Calculations on Si3H8* → SiH3SiH2SiH2* + H* on the Si-terminated CoSi2(111) surface with 6.3 CH2CHCH2/nm² preadsorbed (cell cross-section 1.12 nm^2) with harmonic transition-state theory on rev-vdW-DF2 (remark: this method missed its lab check on clean surfaces' barriers; the surface itself rearranges; the barrier may be too high, as the path starts above the reactants' lowest state; the layer rearranges into a higher form than its reference, and a lower one may exist; the search may have missed a lower arrangement of the layer; a lower path may have been missed; only an estimate, as no saddle converged) yield a log10 of the forward rate constant in s⁻¹ (200 °C) of -4.3, a log10 of the forward rate constant in s⁻¹ (300 °C) of -1.6 and a log10 of the forward rate constant in s⁻¹ (400 °C) of 0.3. Calculations on CH3CH(CH3)OH* → CH3C(CH3)OH* + H* on Mo(110) precovered with 10.7 CO/nm² (cell cross-section 1.12 nm^2) with harmonic transition-state theory on RPBE//rev-vdW-DF2 (remark: the barrier may be too high, as the path starts above the reactants' lowest state; the layer rearranges into a higher form than its reference, and a lower one may exist; the barrier may be too low, as DFT didn't follow the whole path; may be too fast, as any rise to the separated fragments isn't counted; the reactant is unbound in this method, so this means little) yield a log10 of the forward rate constant in s⁻¹ (200 °C) of -19.1, a log10 of the forward rate constant in s⁻¹ (300 °C) of -13.9 and a log10 of the forward rate constant in s⁻¹ (400 °C) of -10.3. With harmonic transition-state theory on optB88-vdW//rev-vdW-DF2, we obtain for the elementary step AlBrI2* → AlI2* + Br* on D0₂₃-type ZrAl3(110) with Al termination (remark: the same calculation in rev-vdW-DF2 missed its lab check on barriers) a log10 of the forward rate constant in s⁻¹ (200 °C) of 12.2, a log10 of the forward rate constant in s⁻¹ (300 °C) of 12.3, a log10 of the forward rate constant in s⁻¹ (400 °C) of 12.3, a log10 of the backward rate constant in s⁻¹ (300 °C, per site at unit coverages) of 11.0 and a log10 of the reaction probability per collision from the gas (300 °C) of 0.0. With harmonic transition-state theory on r2SCAN+rVV10//rev-vdW-DF2, we obtain for Ir(CH2CHCH)(CO)3* → Ir(CO)3* + CH2CHCH* on Ir(211) (remark: the same calculation in rev-vdW-DF2 missed its lab check on barriers) a log10 of the forward rate constant in s⁻¹ (200 °C) of 10.1, a log10 of the forward rate constant in s⁻¹ (300 °C) of 10.6, a log10 of the forward rate constant in s⁻¹ (400 °C) of 10.9 and a log10 of the backward rate constant in s⁻¹ (300 °C, per site at unit coverages) of -4.4. With harmonic transition-state theory on rev-vdW-DF2, we obtain for MoF5* → MoF4* + F* over Si-terminated tetragonal MoSi2(112) in the presence of 6.5 CH3 per nm² (cell cross-section 1.24 nm^2) (remark: this method missed its lab check on clean surfaces' barriers; the surface itself rearranges; the layer rearranges into a higher form than its reference, and a lower one may exist; the layer has a lower arrangement that the search missed; the saddle has no imaginary mode on a rigid slab; may include a further rebuilding of the surface; may be too fast, as any rise to the separated fragments isn't counted) a log10 of the forward rate constant in s⁻¹ (200 °C) of 9.0, a log10 of the forward rate constant in s⁻¹ (300 °C) of 9.6 and a log10 of the forward rate constant in s⁻¹ (400 °C) of 10.0. Calculations on Al(CH3)Cl2* → Al(CH3)Cl* + Cl* on θ-CuAl2(101) (Al/Cu-terminated) with harmonic transition-state theory on optB88-vdW//rev-vdW-DF2 (remark: the same calculation in rev-vdW-DF2 missed its lab check on barriers) yield a log10 of the forward rate constant in s⁻¹ (200 °C) of 12.6, a log10 of the forward rate constant in s⁻¹ (300 °C) of 12.7, a log10 of the forward rate constant in s⁻¹ (400 °C) of 12.8, a log10 of the backward rate constant in s⁻¹ (300 °C, per site at unit coverages) of 12.8 and a log10 of the reaction probability per collision from the gas (300 °C) of 0.0. With harmonic transition-state theory on optB88-vdW//rev-vdW-DF2, we obtain for the reaction Ni(iPr-amd)2* + H* → Ni(iPr-amd)* + HiPr-amd* on Ni/Si-terminated NiSi(111) precovered with 2.6 H per nm² (1.54 nm² cell, HiPr-amd: N,N'-diisopropylacetamidine, iPr-amd: N,N'-diisopropylacetamidinate) (remark: the same calculation in rev-vdW-DF2 missed its lab check on clean surfaces' barriers; the layer rearranges into a higher form than its reference, and a lower one may exist; a lower path may have been missed; may be too fast, as any rise to the separated fragments isn't counted) a log10 of the forward rate constant in s⁻¹ (200 °C, per site at unit coverages) of 5.4, a log10 of the forward rate constant in s⁻¹ (300 °C, per site at unit coverages) of 6.7 and a log10 of the forward rate constant in s⁻¹ (400 °C, per site at unit coverages) of 7.6. With harmonic transition-state theory on optB88-vdW//rev-vdW-DF2, we obtain for CH3CH(CH3)OH* → CH3C(CH3)OH* + H* on Ru(0001) precovered with 5.9 CH3/nm² (cell cross-section 1.02 nm^2) (remark: the same calculation in rev-vdW-DF2 missed its lab check on clean surfaces' barriers; may be too fast, as any rise to the separated fragments isn't counted) a log10 of the forward rate constant in s⁻¹ (200 °C) of -0.2, a log10 of the forward rate constant in s⁻¹ (300 °C) of 1.9, a log10 of the forward rate constant in s⁻¹ (400 °C) of 3.3 and a log10 of the reaction probability per collision from the gas (300 °C, if the layer doesn't block it) of -8.2. With harmonic transition-state theory on r2SCAN+rVV10//rev-vdW-DF2, we obtain for the reaction HfHCp(NH)* → HfCp(NH)* + H* on Hf/N-terminated HfN(100) (remark: the same calculation in rev-vdW-DF2 missed its lab check on barriers) a log10 of the forward rate constant in s⁻¹ (200 °C) of 1.3, a log10 of the forward rate constant in s⁻¹ (300 °C) of 3.4, a log10 of the forward rate constant in s⁻¹ (400 °C) of 4.9 and a log10 of the backward rate constant in s⁻¹ (300 °C, per site at unit coverages) of 8.4. Calculations on the reaction Ru(Me-amd)2(CO)2* → Ru(Me-amd)2(CO)* + CO* on Ru/Si-terminated CsCl-type RuSi(110) (Me-amd: N,N'-dimethylacetamidinate) with harmonic transition-state theory on r2SCAN+rVV10//rev-vdW-DF2 (remark: the same calculation in rev-vdW-DF2 missed its lab check on barriers; the barrier may be too low, as DFT didn't follow the whole path) yield a log10 of the forward rate constant in s⁻¹ (200 °C) of 12.5, a log10 of the forward rate constant in s⁻¹ (300 °C) of 12.5, a log10 of the forward rate constant in s⁻¹ (400 °C) of 12.5, a log10 of the backward rate constant in s⁻¹ (300 °C, per site at unit coverages) of -9.0 and a log10 of the reaction probability per collision from the gas (300 °C) of 0.0. With harmonic transition-state theory on r2SCAN+rVV10//rev-vdW-DF2, we obtain for Si3H8* → SiH3SiH2* + SiH3* on I-precovered, Si-terminated Mo3Si(110) (5.9 I/nm²) (cell cross-section 1.35 nm^2) (remark: the same calculation in rev-vdW-DF2 missed its lab check on clean surfaces' barriers; it may split as it lands; the layer rearranges into a higher form than its reference, and a lower one may exist; no saddle, and the path may rise further) a log10 of the forward rate constant in s⁻¹ (200 °C) of -8.1, a log10 of the forward rate constant in s⁻¹ (300 °C) of -5.1 and a log10 of the forward rate constant in s⁻¹ (400 °C) of -2.9. Calculations on the reaction Ti(C6H6)2* → Ti(cyclo[CCHCHCHCHCH])(C6H6)* + H* on Si-terminated C54-TiSi2(111) precovered with 8.8 Cl per nm² (1.82 nm² cell) with harmonic transition-state theory on RPBE//rev-vdW-DF2 (remark: the surface itself rearranges; an adsorbed state may be short-lived; the layer has a lower arrangement that the search missed; the barrier may be far too high, as the path may not begin at the reactant's lowest pose; the layer rearranges into a higher form than its reference, and a lower one may exist; may include a further rebuilding of the surface; only an estimate, as no saddle converged; may be too fast, as any rise to the separated fragments isn't counted) yield a log10 of the forward rate constant in s⁻¹ (200 °C) of -5.2, a log10 of the forward rate constant in s⁻¹ (300 °C) of -2.1 and a log10 of the forward rate constant in s⁻¹ (400 °C) of 0.1. Calculations on the decomposition of SiH4* to SiH3* + H* over silicon-terminated TaSi2(10-12) with preadsorbed chlorine (9.2 atoms/nm²) (cell cross-section 1.53 nm^2) with harmonic transition-state theory on rev-vdW-DF2 (remark: this method missed its lab check on clean surfaces' barriers; the surface itself rearranges; an adsorbed state may be short-lived; the layer has a lower arrangement that the search missed; the layer rearranges into a higher form than its reference, and a lower one may exist; may include a further rebuilding of the surface; the layer is metastable) yield a log10 of the forward rate constant in s⁻¹ (200 °C) of 0.1, a log10 of the forward rate constant in s⁻¹ (300 °C) of 1.8 and a log10 of the forward rate constant in s⁻¹ (400 °C) of 2.9. Calculations on the reaction Si2H6* → 2 SiH3* on Co/Si-terminated CoSi(100) precovered with 1.9 (EtCp) per nm² (1.56 nm² cell) with harmonic transition-state theory on r2SCAN+rVV10//rev-vdW-DF2 (remark: the same calculation in rev-vdW-DF2 missed its lab check on clean surfaces' barriers; it may split as it lands; the barrier may be too high, as the path starts above the reactants' lowest state; a lower path, on which other bonds change too, may exist; the slab's lower magnetic state isn't used) yield a log10 of the forward rate constant in s⁻¹ (200 °C) of -1.7, a log10 of the forward rate constant in s⁻¹ (300 °C) of 0.8 and a log10 of the forward rate constant in s⁻¹ (400 °C) of 2.5. Calculations on the reaction Al(dmap)(CH3)2* → Al(dmap)(CH3)* + CH3* on Al-terminated Ni2Al3(10-11) (dmap: 1-dimethylamino-2-propoxide) with harmonic transition-state theory on rev-vdW-DF2 (remark: this method missed its lab check on barriers; the saddle has no imaginary mode on a rigid slab) yield a log10 of the forward rate constant in s⁻¹ (200 °C) of 8.5, a log10 of the forward rate constant in s⁻¹ (300 °C) of 9.1, a log10 of the forward rate constant in s⁻¹ (400 °C) of 9.5, a log10 of the backward rate constant in s⁻¹ (300 °C, per site at unit coverages) of 2.1 and a log10 of the reaction probability per collision from the gas (300 °C) of 0.0. Calculations on AlCl3* → AlCl2* + Cl* on the Al-terminated RuAl(100) surface with 1.9 PF3/nm² preadsorbed (cell cross-section 1.07 nm^2) with harmonic transition-state theory on optB88-vdW//rev-vdW-DF2 (remark: the same calculation in rev-vdW-DF2 missed its lab check on clean surfaces' barriers; may be too fast, as any rise to the separated fragments isn't counted) yield a log10 of the forward rate constant in s⁻¹ (200 °C) of 7.8, a log10 of the forward rate constant in s⁻¹ (300 °C) of 8.7, a log10 of the forward rate constant in s⁻¹ (400 °C) of 9.3 and a log10 of the reaction probability per collision from the gas (300 °C, if the layer doesn't block it) of 0.0.